{"compound": "KH2PO3Te", "space_group": "Cm", "method": "PBEsol", "bulk modulus [GPa]": 20}
{"compound": "PtMnAs", "space_group": "F-43m", "system": "spins ferromagnetic", "method": "PBE", "magnetization M [μB per atom]": 1.3}
{"compound": "Sn3Si4C5Ge2", "space_group": "Cm", "system": "at 3 GPa", "method": "r2SCAN", "length of lattice vector a [Å]": 13.12, "b lattice parameter [Å]": 3.158, "unit-cell parameter c [Å]": 9.982, "density [g cm⁻³]": 5.411, "average nearest-neighbor distance [Å]": 2.026, "minimum first-shell distance around Si [Å]": 1.816}
{"compound": "LaLiF4", "space_group": "P-6m2", "method": "PBE+D3(BJ)", "calculated E_gap [eV]": 5.0}
{"compound": "NiPdPtFe", "space_group": "Pmmm", "system": "-3.6% biaxial strain in the (001) plane", "method": "rSCAN", "magnetization M [μB per atom]": 1.3}
{"compound": "NaCl-type strontium monoselenide", "system": "+2.4% uniaxial strain along [001], other dimensions held", "experiment": "unstrained SrSe (Fm-3m): zone-centre TO phonon = 141 cm⁻¹", "method": "PBEsol", "remark": "without LO-TO splitting", "highest Γ-point phonon frequency [cm^-1]": 139}
{"compound": "NiTiLa2O6", "space_group": "P4/mmm", "method": "LDA+U", "density of states within about 0.2 eV of the Fermi energy [states/eV per atom]": 0.050, "spin polarization around the Fermi energy [%]": 39.93}
{"compound": "Mn2PBr", "space_group": "R3m", "system": "at 1.5 GPa", "method": "rev-vdW-DF2", "relative volume variation [%]": -4.368}
{"compound": "GeSnS2Se2", "system": "sheet, +2.4% biaxial strain in its plane", "method": "PBE", "remark": "without LO-TO splitting", "highest Γ-point phonon frequency [cm^-1]": 321}
{"compound": "TaNb2VO8", "space_group": "P2/m", "system": "-1% biaxial strain in the (100) plane", "method": "PBE", "remark": "doubtful", "b lattice parameter [Å]": 2.967, "minimum first-shell distance around Nb [Å]": 1.900, "longest Nb–neighbour distance in the first coordination sphere [Å]": 2.204}
{"compound": "ordered ZnSe0.5Te0.5", "space_group": "R3m", "system": "+1% uniaxial strain along [0001]", "method": "PBEsol", "total energy per atom referenced to zero strain [meV/atom]": 0.624, "axial stress under uniaxial loading (tensile positive) [GPa]": 0.874}
{"compound": "ordered Ge0.75Si0.25", "space_group": "P-3m1", "system": "+2% biaxial strain in the (11-20) plane", "method": "r2SCAN", "atomic volume [Å^3/atom]": 23}
{"compound": "ordered W0.375Mo0.625N", "space_group": "P-6m2", "system": "at 8 GPa", "method": "r2SCAN+rVV10", "density of states within about 0.4 eV of the Fermi energy [states/eV per atom]": 0.352}
{"compound": "KCsO", "space_group": "F-43m", "method": "LDA", "static εr": 11}
{"compound": "CdNa2Se2O6", "space_group": "R-3m", "method": "LDA", "remark": "without LO-TO splitting", "highest Γ-point phonon frequency [cm^-1]": 828}
{"compound": "ordered In0.5Al0.5P", "space_group": "P3m1", "system": "+1% biaxial strain in the (0001) plane, other dimensions held", "experiment": "In0.5Al0.5P (alloy, F-43m): smallest direct gap = 2.61 eV (film, 6e+17 carriers per cm³, p-type cladding layer in laser structure, photoreflectance)", "method": "GW (G0W0@PBE)", "calculated E_gap [eV]": 1.9}
{"compound": "Al", "space_group": "Fm-3m", "experiment": "shear modulus = 26.1 GPa (fcc, polycrystal), Young's modulus = 70 GPa (fcc), C11 = 108 GPa (fcc, single crystal, 298 K), C12 = 60.7 GPa (300 K)", "method": "LAK", "density of states within about 0.2 eV of the Fermi energy [states/eV per atom]": 0.336, "average vF [10⁵ m/s]": 15.64, "GH [GPa]": 48.29, "E_VRH [GPa]": 124.1, "single-crystal elastic constant C11 [GPa]": 153.0, "single-crystal elastic constant C12 [GPa]": 67.96}
{"compound": "IrMo2", "space_group": "Fm-3m", "system": "at 3 GPa", "method": "PBEsol", "density of states within about 0.2 eV of the Fermi energy [states/eV per atom]": 0.956, "average vF [10⁵ m/s]": 3.872}
{"compound": "RbBr2Cl", "space_group": "P4/mmm", "method": "PBEsol", "length of lattice vector a [Å]": 4.559, "unit-cell parameter c [Å]": 8.033, "density [g cm⁻³]": 2.792, "average nearest-neighbor distance [Å]": 2.704}
{"compound": "Hf2VC3", "space_group": "C2/m", "method": "r2SCAN", "atomic volume [Å^3/atom]": 11}
{"compound": "NiCoFe2", "space_group": "R3m", "method": "EAM (force field)", "atomic volume [Å^3/atom]": 11}
{"compound": "anatase titanium(IV) oxide", "space_group": "I4_1/amd", "system": "-1.5% biaxial strain in the (100) plane", "experiment": "unstrained TiO2 (anatase, I41/amd): hole mass = 0.8 m_e", "method": "r2SCAN", "directionally averaged hole effective mass (harmonic mean) [m_e]": 1.439, "total energy per atom referenced to zero strain [meV/atom]": 5.265, "average in-plane stress (tensile positive) [GPa]": -5.127}
{"compound": "AlIn7P2As6", "space_group": "Pm", "system": "at 6 GPa", "method": "LDA", "atomic volume [Å^3/atom]": 24}
{"compound": "Cu2Co", "space_group": "Fm-3m", "method": "r2SCAN", "atomic volume [Å^3/atom]": 14}
{"compound": "ReWO6", "space_group": "P4/mmm", "method": "MACE-MPA-0 (machine-learned potential)", "GH [GPa]": 115.7, "E_VRH [GPa]": 293.1, "Poisson's ratio (Voigt–Reuss–Hill average)": 0.267, "longitudinal sound speed in the polycrystalline material [km/s]": 7.257, "aggregate shear-wave velocity VS [km/s]": 4.092, "Debye temperature derived from elastic moduli [K]": 562.3}
{"compound": "AuInS", "space_group": "Cmme", "method": "PBE", "remark": "doubtful", "length of lattice vector a [Å]": 6.211, "unit-cell parameter c [Å]": 5.813, "average S-site bond length (2 nearest neighbors) [Å]": 2.327}
{"compound": "VTa2O6", "space_group": "P4_2/mnm", "system": "spins ferromagnetic", "method": "r2SCAN", "largest atomic spin magnetic moment [Bohr magnetons]": 1.944}
{"compound": "Ga2InScO6", "space_group": "P-3m1", "method": "RPBE", "calculated E_gap [eV]": 2.3}
{"compound": "AlGaIn2O6", "space_group": "R3", "system": "-4.5% biaxial strain in the (0001) plane, other dimensions held", "method": "PBEsol", "average nearest-neighbor distance [Å]": 1.898, "minimum first-shell distance around Al [Å]": 1.833, "longest Al–neighbour distance in the first coordination sphere [Å]": 1.915}
{"compound": "VTaS5", "space_group": "I4mm", "system": "at 0.5 GPa", "method": "PBE", "relative volume variation [%]": -0.954}
{"compound": "ScHf2TaO8", "space_group": "I-4", "method": "PBEsol", "length of lattice vector a [Å]": 5.009, "unit-cell parameter c [Å]": 10.28, "density [g cm⁻³]": 9.159, "average nearest-neighbor distance [Å]": 2.001, "minimum first-shell distance around Sc [Å]": 2.078, "longest Sc–neighbour distance in the first coordination sphere [Å]": 2.078}
{"compound": "CoCd4Se5", "space_group": "R3m", "system": "at 2 GPa", "method": "LDA", "density of states within about 0.2 eV of the Fermi energy [states/eV per atom]": 0.422, "spin polarization around the Fermi energy [%]": -60.22, "largest atomic spin magnetic moment [Bohr magnetons]": 2.050}